Calculated properties

crystal; space group; case; theory; result
Mn3Fe2Ni5; P4/mmm; +1.5% biaxial strain in the (001) plane, other dimensions held; DFT-LDA; "N(E) within ~0.2 eV of E_F 0.991 states/eV per atom; degree of spin polarisation around E_F -59.12 %; maximum local spin moment 3.443 μB"
rhombohedral AlMoN2; R-3m; -; GGA-PBEsol; "N(E) within ~0.2 eV of E_F 0.286 states/eV per atom; mean Fermi speed 6.195 10⁵ m/s"
trigonal HfTiRuN3; P3m1; -; GGA-PBEsol; N(E) within ~0.2 eV of E_F 0.403 states/eV per atom
simple cubic elemental tin; -; -; PBEsol+D3; "N(E) within ~0.2 eV of E_F 0.599 states/eV per atom; mean Fermi speed 13.11 10⁵ m/s"
VPtSe4; P2/m; -; PBE+D3(BJ); "N(E) within ~0.2 eV of E_F 0.500 states/eV per atom; degree of spin polarisation around E_F 59.69 %; maximum local spin moment 1.339 μB"
CoAgAlAs; Pm; -2.25% biaxial strain in the (001) plane; GGA-PBE; "N(E) within ~0.2 eV of E_F 0.546 states/eV per atom; E_strained − E_unstrained 6.666 meV atom⁻¹; avg. in-plane stress (+ = tension) -3.201 GPa"
IrPt3Si4; Pm; -2% uniaxial strain along [001]; GGA-PBEsol; "N(E) within ~0.2 eV of E_F 0.218 states/eV per atom; E_strained − E_unstrained 4.293 meV atom⁻¹; uniaxial stress (+ tensile, − compressive) -4.538 GPa"
ScB3N4; P-6m2; -; DFT-LDA; N(E) within ~0.2 eV of E_F 0.133 states/eV per atom
trigonal ZrMoSe3Te; P3m1; -2.4% biaxial strain in (0001), no Poisson relaxation; optB88-vdW; "N(E) within ~0.2 eV of E_F 0.507 states/eV per atom; E_strained − E_unstrained 11.98 meV atom⁻¹; avg. in-plane stress (+ = tension) -3.101 GPa"
monoclinic TaVH; Cm; -2% (001) biaxial strain; optB88-vdW; "N(E) within ~0.2 eV of E_F 0.628 states/eV per atom; mean Fermi speed 4.306 10⁵ m/s; E_strained − E_unstrained 5.615 meV atom⁻¹; avg. in-plane stress (+ = tension) -4.472 GPa"
Au3Sb2Sn; Cmmm; -; AM05; N(E) within ~0.2 eV of E_F 0.478 states/eV per atom
trigonal ZrWS3Te; P3m1; -; SCAN; N(E) within ~0.2 eV of E_F 0.596 states/eV per atom
tetragonal Rb2PdAgF6; I4/mmm; [001] axis strained by -3%, remaining dimensions unchanged; GGA-PBE; N(E) within ~0.2 eV of E_F 0.377 states/eV per atom
MoSiC2; P3m1; at 4 GPa; GGA-PBE; N(E) within ~0.2 eV of E_F 0.428 states/eV per atom
cubic Ta4GeC3; P-43m; lattice fixed to that of Ti4GeC3; GGA-PBE; "N(E) within ~0.2 eV of E_F 0.373 states/eV per atom; elastic constant C11 287.1 GPa; elastic constant C12 182.5 GPa; elastic constant C44 -30.36 GPa"
rhombohedral Y2Ni3PCl; R3m; uniaxial strain ∥ [0001]: +2%; DFT-LDA; N(E) within ~0.2 eV of E_F 0.506 states/eV per atom
tetragonal Sr2TiMoO6; I4/m; +2% (110) biaxial strain; GGA-PBEsol; "N(E) within ~0.2 eV of E_F 0.337 states/eV per atom; maximum local spin moment 0.000 μB; E_strained − E_unstrained 11.98 meV atom⁻¹; avg. in-plane stress (+ = tension) 7.469 GPa"
trigonal Co7Pd3; P3m1; uniaxial strain ∥ [1-100]: +0.5%; GGA-PBE; "N(E) within ~0.2 eV of E_F 0.943 states/eV per atom; degree of spin polarisation around E_F -67.66 %; maximum local spin moment 1.901 μB; E_strained − E_unstrained 0.193 meV atom⁻¹; uniaxial stress (+ tensile, − compressive) 1.091 GPa"
rhombohedral Hf2ZrN2; R-3m; +2.4% biaxial strain in (10-10), no Poisson relaxation; GGA-PBEsol; N(E) within ~0.2 eV of E_F 0.408 states/eV per atom
cubic LiRuIn2; Fm-3m; -; WC; "N(E) within ~0.2 eV of E_F 0.493 states/eV per atom; mean Fermi speed 6.454 10⁵ m/s"
SbVSe4; -; nanosheet, uniaxially strained in-plane by -0.8%, normal to a shortest lattice vector; DFT-LDA; "N(E) within ~0.2 eV of E_F 0.481 states/eV per atom; maximum local spin moment 0.000 μB; E_strained − E_unstrained 0.253 meV atom⁻¹; uniaxial membrane stress (negative in compression) -0.525 N/m"
orthorhombic V4GaAlB4; Cmmm; lattice fixed to that of Mn4GaAlB4; GGA-PBEsol; N(E) within ~0.2 eV of E_F 0.839 states/eV per atom
Pt2GaBi; Pmmn; -3% biaxial strain in the (001) plane; GGA-PBE; N(E) within ~0.2 eV of E_F 0.392 states/eV per atom
orthorhombic Co3Au3Sn2; Amm2; -; GGA-PBEsol; "N(E) within ~0.2 eV of E_F 1.185 states/eV per atom; degree of spin polarisation around E_F -63.38 %; maximum local spin moment 1.547 μB"